Simulation summary

CuIn, (10-10) film, about 11 Å thick, with Au for the outermost In; DFT (PBEsol); E_vac − E_F 4.7 eV
cubic strontium aluminum niobate (Sr2AlNbO6) (Fm-3m, no. 225), Na_Nb defect, 1 of 4 replaced; DFT (PBEsol) (remark: doubtful); substitutional energy 13.0 eV
tetragonal Ga2SiSe (I-42d, no. 122), (110) face, 4.0 Å thin film; DFT-LDA; ionization potential (IP) 5.5 eV
ZrPt6Sn (P4/mmm), Sb substituting for Sn, 1 in 4; r2SCAN+SOC (remark: doubtful: it includes the strain energy of another functional's geometry); substitutional energy 1.1 eV
tetragonal Mn4Co3Ni (P4/mmm, no. 123), (110) face, 6.0 Å thin film; r2SCAN+rVV10; electronic density of states near the Fermi level (within about 0.2 eV) 0.484 states/eV per atom; spin polarization around the Fermi energy -9.26 %; largest local magnetic moment (spin contribution) 3.848 μB
tetragonal TiPd4Ni3Ge4 (P-42m, no. 111); HISS; electronic density of states near the Fermi level (within about 0.4 eV) 0.320 states/eV per atom; spin polarization around the Fermi energy -7.87 %; largest local magnetic moment (spin contribution) 1.170 μB
trigonal In2GaSb3 (P3m1, no. 156), B_Ga defect (site 1 of 2), 1 of 8 replaced; r2SCAN meta-GGA; length of lattice vector a 4.500 angstrom; unit-cell parameter c 22.32 angstrom; average distance from the dopant site to its 4 nearest neighbors 2.443 angstrom; per-atom volume change ΔV/V_0 -1.578 %
rhombohedral BaMgPdZn (R3m, no. 160), Ca_Mg defect, 1 of 8 replaced; PET-MAD-S 1.6 (machine-learned potential); substitutional energy 0.3 eV
orthorhombic ordered GaSe0.5S0.5 (Pmn21, no. 31); PET-OMat-S+D3(BJ) (machine-learned potential); cell volume per atom 23 Å³/atom
YSb4Te7 (P-3m1); rVV10; electronic density of states near the Fermi level (within about 0.4 eV) 0.429 states/eV per atom
rhombohedral LiLa2FeO6 (R-3, no. 148), Ge_Fe defect, 1 of 4 replaced; r2SCAN+rVV10 (remark: not the ground state); total magnetization of the cell 10 μB; largest local magnetic moment (spin contribution) 2.430 μB
monoclinic ordered Sc0.5Ga0.5N (Cm, no. 8), (010) face, 5.1 Å thin film; DFT (PBEsol); ionization potential (IP) 4.4 eV
rhombohedral AgNCO (R-3, no. 148), Fe_Ag defect, 1 of 6 replaced; SCAN+rVV10 (remark: doubtful: it includes the strain energy of another functional's geometry); substitutional energy 0.1 eV
hexagonal SrTiSn3 (P63/mmc, no. 194); SevenNet-l3i5 (machine-learned potential); bulk elastic modulus 48 GPa
W4Mo2C3 (Cm), neutral C vacancy (site 1 of 2), 27-atom cell, from the pure elements; MS-PBEl (remark: doubtful: it includes the strain energy of another functional's geometry); E_f 0.4 eV
trigonal Sc3MnAl3Si2 (P31m, no. 157), Si_Al[0] defect, pure-element reservoirs, 27-atom supercell; PET-OMat-S (machine-learned potential) (remark: not the ground state); E_f -0.1 eV